formula	space group	system	functional	remark	result
Cs<sub>2</sub>AgCl	Cmcm	-	SevenNet-0 (machine-learned potential)	-	lowest optical phonon at the zone centre (negative if imaginary) 24.74 cm⁻¹
BeZn3SeTe3	Amm2	-	MACE-MPA-0+D3(BJ) (machine-learned potential)	-	lowest optical phonon at the zone centre (negative if imaginary) 40.72 cm⁻¹
Fe<sub>3</sub>Pd<sub>5</sub>	P4/mmm	-	MEAM (force field)	-	lowest optical phonon at the zone centre (negative if imaginary) 43.10 cm⁻¹
cubic TiLaO<sub>3</sub>	-	-	r2SCAN meta-GGA	-	lowest optical phonon at the zone centre (negative if imaginary) 73.01 cm⁻¹
Na<sub>2</sub>MgZrSeS<sub>3</sub>	Pm	-	PET-MAD-S 1.6 (machine-learned potential)	-	lowest optical phonon at the zone centre (negative if imaginary) 91.46 cm⁻¹
Ni<sub>2</sub>Pd<sub>2</sub>Sn<sub>3</sub>	Amm2	-	GGA-PBEsol	-	lowest optical phonon at the zone centre (negative if imaginary) 27.41 cm⁻¹
Mg<sub>3</sub>SnSe<sub>2</sub>Te<sub>2</sub>	R3m	-	PET-MAD-S 1.6 (machine-learned potential)	-	lowest optical phonon at the zone centre (negative if imaginary) 50.65 cm⁻¹
TlRhSe<sub>2</sub>	R-3m	-	PET-OMat-S (machine-learned potential)	-	lowest optical phonon at the zone centre (negative if imaginary) 28.29 cm⁻¹
LuOH	R-3m	-	GAM	-	lowest optical phonon at the zone centre (negative if imaginary) 94.52 cm⁻¹
YbCd2P2	P-3m1	-	r2SCAN meta-GGA	-	lowest optical phonon at the zone centre (negative if imaginary) 80.13 cm⁻¹
Rb<sub>2</sub>PbSe<sub>2</sub>O<sub>8</sub>	R-3m	-	GGA-PBEsol	-	lowest optical phonon at the zone centre (negative if imaginary) -36.63 cm⁻¹; mean electronic relative permittivity 3.331; long-wavelength refractive index (mean over directions) 1.825; birefringence (extraordinary less ordinary index) -0.110
Cr4Zn2CN	P-3m1	-	PET-OMat-S (machine-learned potential)	-	lowest optical phonon at the zone centre (negative if imaginary) 82.42 cm⁻¹
ZrNiCuIn	F-43m	-	PET-OMat-S (machine-learned potential)	-	lowest optical phonon at the zone centre (negative if imaginary) 121.5 cm⁻¹
Au<sub>2</sub>LiSb	P4/mmm	-	GGA-PBEsol	-	lowest optical phonon at the zone centre (negative if imaginary) 55.67 cm⁻¹
InAgSe<sub>2</sub>	P-42<sub>1</sub>m	-	GGA-PBEsol	-	lowest optical phonon at the zone centre (negative if imaginary) 17.66 cm⁻¹
Sc<sub>5</sub>SeO<sub>4</sub>	R-3m	-	MACE-MPA-0 (machine-learned potential)	-	lowest optical phonon at the zone centre (negative if imaginary) 91.70 cm⁻¹
TiCo<sub>8</sub>	I4/mmm	-	MEAM (force field)	-	lowest optical phonon at the zone centre (negative if imaginary) 138.9 cm⁻¹
C<sub>10</sub>H<sub>6</sub>As<sub>4</sub>O<sub>4</sub>	Fmmm	-	rVV10	-	lowest optical phonon at the zone centre (negative if imaginary) -25.29 cm⁻¹
Cu<sub>2</sub>AlBO<sub>4</sub>	I-4	-	SevenNet-l3i5 (machine-learned potential)	-	lowest optical phonon at the zone centre (negative if imaginary) -45.84 cm⁻¹
La<sub>2</sub>Rh<sub>4</sub>FeAs<sub>3</sub>	P-4m2	-	r2SCAN meta-GGA	-	lowest optical phonon at the zone centre (negative if imaginary) 77.66 cm⁻¹
YScGaN<sub>3</sub>	Imm2	-	GGA-PBEsol	-	lowest optical phonon at the zone centre (negative if imaginary) -163.6 cm⁻¹; mean electronic relative permittivity 9.972; long-wavelength refractive index (mean over directions) 3.158
Ti<sub>2</sub>CoAg	I4/mmm	-	r2SCAN meta-GGA	doubtful	lowest optical phonon at the zone centre (negative if imaginary) 117.0 cm⁻¹
Ti2Mo2AgCu3	P4mm	-	PET-OMat-S (machine-learned potential)	-	lowest optical phonon at the zone centre (negative if imaginary) 23.70 cm⁻¹
SrNi<sub>3</sub>O<sub>4</sub>	Pm-3n	-	CHGNet 0.3.0 (machine-learned potential)	-	lowest optical phonon at the zone centre (negative if imaginary) 121.9 cm⁻¹
AgSb<sub>2</sub>PSe<sub>2</sub>	I-4m2	-	PET-OMat-S (machine-learned potential)	doubtful: it relaxed to a cell whose proportions differ from the given one's by over 8%	lowest optical phonon at the zone centre (negative if imaginary) 37.32 cm⁻¹
CuInSiTe4	I-4	-	PBEsol+D3(BJ)	-	lowest optical phonon at the zone centre (negative if imaginary) 55.02 cm⁻¹
Rh<sub>2</sub>Pt<sub>7</sub>	P-31m	-	GGA-PBEsol	-	lowest optical phonon at the zone centre (negative if imaginary) 78.41 cm⁻¹
AlB<sub>4</sub>N<sub>3</sub>P<sub>2</sub>	R3m	-	PET-MAD-S 1.6 (machine-learned potential)	-	lowest optical phonon at the zone centre (negative if imaginary) 160.7 cm⁻¹
rorisite (CaFCl)	P4/nmm	-2.4% biaxial strain in the (001) plane	r2SCAN meta-GGA	-	lowest optical phonon at the zone centre (negative if imaginary) 142.8 cm⁻¹
BaAlGeH	P3m1	+1.5% uniaxial strain along [0001], other dimensions held	GGA-PBEsol	-	lowest optical phonon at the zone centre (negative if imaginary) 106.3 cm⁻¹
C28H16S2	P21/c	at 6 GPa	HSE06+D3(BJ)	doubtful: the cell isn't fully relaxed	lowest optical phonon at the zone centre (negative if imaginary) 37.46 cm⁻¹
HgCu<sub>5</sub>	P-62m	-	HISS	-	lowest optical phonon at the zone centre (negative if imaginary) 90.22 cm⁻¹